Calculated properties

r2SCAN+D4 run on monoclinic Si2H5Cl3 [Cm] finished: ΔE_f = -0.56 eV/atom
G0W0 with the Bethe-Salpeter equation (from r2SCAN) run on Li2SrH4 [Cmmm] finished: G0W0-BSE energy of the first direct exciton = 3.17 eV, calculated excitonic binding energy entering the optical bandgap = 0.42 eV
r2SCAN run on CsBa2Co2F9 [R3m] finished: net spin moment = 0.00 μ_B/atom
r2SCAN run on monoclinic Sr2OsO5 [C2/c] finished: ΔE_f = -2.22 eV/atom